C_Si substitutional defect at the coincidence-site interface of B20-type CoSi(001) and N-terminated TiN(111), most energetically favourable site, 1 impurity atom per 1.15 nm², cell matching 6:15, misorientation 0°, strain on TiN 1.5%/-2.4% / r2SCAN (remark: an idealized interface, with no sites tried inside the TiN; may not be fully relaxed; the host has moments that may be an artifact; the interface was relaxed in a higher electronic state) / shortest C–N interatomic distance involving the solute 1.29 Å / Bader charge on the C solute atom -0.26 e / Voronoi volume of the C solute 10.3 Å3